r2SCAN+rVV10 gives triclinic C12H16BN6NaS3 (P-1) a bulk over shear modulus of 1.99, a longitudinal sound speed of 3.79 km/s, a transverse sound speed of 2.08 km/s, a mean sound speed of 2.32 km/s, a Debye temperature of 314 K and a minimum lattice thermal conductivity of 0.92 W/(m K). r2SCAN+U+rVV10 gives Mg2VBr6 (C2/m) a quadrupole coupling size (V) of 0.233 MHz and a highest NQR line (V) of 0.049 MHz. r²SCAN predicts that cubic LaMgAuSn (F-43m) has a formation energy of -0.65 eV/atom. HSE06 predicts that tetragonal Rb2CuBr5 (I4mm) has a calculated band gap of 0.94 eV.